Computed values

ZrNiInSe3 in Cmcm, manganese-on-nickel substitution, sublattice concentration 1/6 | PBEsol | electronic density of states near the Fermi level (within about 0.4 eV): 0.458 states/eV per atom | spin polarisation near the Fermi level: 8.76 % | total magnetic moment per cell: 3.285 Bohr magnetons | highest spin magnetic moment among all atomic sites: 3.367 Bohr magnetons
NaAg2Tl3S6 in C2/m | WC | electronic density of states near the Fermi level (within about 0.4 eV): 0.315 states/eV per atom
Hf3Zr3CN3 in P1 | r2SCAN+rVV10 | electronic density of states near the Fermi level (within about 0.4 eV): 0.501 states/eV per atom
Zr2Ni2Ag in P4/mbm, aluminum-on-nickel substitution, sublattice concentration 1/12 | PBEsol | electronic density of states near the Fermi level (within about 0.4 eV): 0.781 states/eV per atom
CrV2WN4 in P-6m2 | PBEsol | electronic density of states near the Fermi level (within about 0.4 eV): 0.497 states/eV per atom
Pt3Ag2 in C2/m | PBEsol | electronic density of states near the Fermi level (within about 0.4 eV): 0.830 states/eV per atom
HfFePtAl in F-43m, gallium-on-aluminum substitution, sublattice concentration 1/8 | HSE06 (remark: doubtful: the cell isn't fully relaxed) | electronic density of states near the Fermi level (within about 0.4 eV): 0.295 states/eV per atom | spin polarisation near the Fermi level: 33.25 % | total magnetic moment per cell: 16 Bohr magnetons | highest spin magnetic moment among all atomic sites: 2.766 Bohr magnetons
Ta3MoS6Se2 in Imm2, antimony-on-sulfur substitution (site 2 of 3), sublattice concentration 1/12 | LDA | electronic density of states near the Fermi level (within about 0.4 eV): 0.569 states/eV per atom
HfVSe4 in P21/m | r2SCAN+D3(BJ) | electronic density of states near the Fermi level (within about 0.4 eV): 0.398 states/eV per atom | spin polarisation near the Fermi level: 67.73 % | highest spin magnetic moment among all atomic sites: 1.367 Bohr magnetons
CrAl3 in I4/mmm, Mo substituting for Cr, 1 in 8 | r2SCAN | electronic density of states near the Fermi level (within about 0.4 eV): 0.288 states/eV per atom | spin polarisation near the Fermi level: -11.37 % | total magnetic moment per cell: 1.1 Bohr magnetons | highest spin magnetic moment among all atomic sites: 2.969 Bohr magnetons
TiNi5Cu2 in I4/mmm, neutral copper monovacancy, 32 atoms/cell | r2SCAN | electronic density of states near the Fermi level (within about 0.4 eV): 0.893 states/eV per atom
NiAl8 in I4/mmm, silicon-on-aluminum substitution (next to 11 Al and 1 Ni), sublattice concentration 1/24 | PBEsol | electronic density of states near the Fermi level (within about 0.4 eV): 0.393 states/eV per atom